Computed values

Q: What does GGA-PBEsol give for W3Co8Al [R3m] (remark: doubtful: it includes the strain energy of another functional's geometry)?
A: The enthalpy of formation is -0.05 eV atom⁻¹.

Q: What does GGA-PBEsol give for LaYAl2O6 [P4/mmm]?
A: The enthalpy of formation is -3.39 eV atom⁻¹.

Q: What does GGA-PBE give for NaLaTi2S6 [P4/mmm]?
A: The enthalpy of formation is -1.41 eV atom⁻¹.

Q: What does PBE+U give for V3Pb2O9 [Cc]?
A: The enthalpy of formation is -2.20 eV atom⁻¹.

Task: estimate the GGA-PBE result for B19 TiAu [Pmma].
Answer: enthalpy of formation -0.40 eV atom⁻¹

Q: What does PET-MAD-S 1.6 (machine-learned potential) give for LiInC12 [P6/mmm]?
A: The enthalpy of formation is -0.03 eV atom⁻¹.

Task: estimate the r²SCAN result for Y4GaAlSb6 [Pm].
Answer: enthalpy of formation -0.70 eV atom⁻¹

Q: What does GGA-PBE give for TiNbN2 [P4/mmm] (remark: doubtful: it includes the strain energy of another functional's geometry)?
A: The enthalpy of formation is -1.34 eV atom⁻¹.

Task: estimate the MACE-MPA-0 (machine-learned potential) result for SnSiN2O [Cc].
Answer: enthalpy of formation -1.00 eV atom⁻¹

Q: What does GGA-PBEsol give for TiSn3S4Se4 [C2/m]?
A: The enthalpy of formation is -0.54 eV atom⁻¹.

Q: What does GGA-PBEsol give for YB6 [Pm-3m]?
A: The enthalpy of formation is -0.40 eV atom⁻¹.

Task: estimate the r²SCAN result for Ba2SrTi3O9 [Pmm2].
Answer: enthalpy of formation -3.47 eV atom⁻¹

Q: What does GGA-PBEsol give for Pb2HfTiO6 [P4mm]?
A: The enthalpy of formation is -2.54 eV atom⁻¹.

Q: What does TPSS give for TiNbRh4 [F-43m] (remark: doubtful: it includes the strain energy of another functional's geometry)?
A: The enthalpy of formation is -0.24 eV atom⁻¹.

Q: What does GGA-PBEsol give for FeGe2SeTe2 [P3m1] (remark: not the ground state)?
A: The enthalpy of formation is 0.03 eV atom⁻¹.

Q: What does LAK give for ordered Cd0.5Zn0.5Se [P3m1] (remark: doubtful: it includes the strain energy of another functional's geometry)?
A: The enthalpy of formation is -0.82 eV atom⁻¹.

Task: estimate the PBE+D3(BJ) result for Na2FCl [P4/mmm].
Answer: enthalpy of formation -2.26 eV atom⁻¹

Task: estimate the GGA-PBEsol result for NaBiSeTe [P3m1].
Answer: enthalpy of formation -0.40 eV atom⁻¹

Q: What does r²SCAN give for a 2D slab of FeI2?
A: The enthalpy of formation is -0.43 eV atom⁻¹.

Task: estimate the revPBE result for In2GaSbAs2 [Imm2].
Answer: enthalpy of formation -0.26 eV atom⁻¹

Task: estimate the GGA-PBE result for L21 TiRu2Al.
Answer: enthalpy of formation -0.73 eV atom⁻¹

Task: estimate the GGA-PBEsol result for Cd5Hg2S7 [R3m].
Answer: enthalpy of formation -0.49 eV atom⁻¹

Task: estimate the GGA-PBEsol result for Ag3Cu3Sn2 [P-6m2].
Answer: enthalpy of formation 0.04 eV atom⁻¹

Task: estimate the r2SCAN+rVV10 result for In3Ag5O4 [C2/m] (remark: doubtful: it includes the strain energy of another functional's geometry).
Answer: enthalpy of formation -0.28 eV atom⁻¹